| crystal | system | theory | remark | calculated mean energy of the lowest majority-spin Ti d level in the gap (above the valence band edge) [eV] | calculated bottom of the lowest majority-spin Ti d level in the gap (above the valence band edge) [eV] | calculated top of the lowest majority-spin Ti d level in the gap (above the valence band edge) [eV] | filling of the lowest majority-spin Ti d level in the gap [%] | share on Ti of the lowest majority-spin Ti d level in the gap [%] |
|---|---|---|---|---|---|---|---|---|
| InP (F-43m) with Ti on 3.12% of the In sites (6.1×10²⁰ cm⁻³) | periodic array of neutral dopants, at the undoped r2SCAN+rVV10 lattice, site symmetry -42m, no spin-orbit coupling | TASK on r2SCAN geometries | not checked against measurements; another form is close in energy, and other methods may prefer it | 0.82 | 0.80 | 0.87 | 100 | 78 |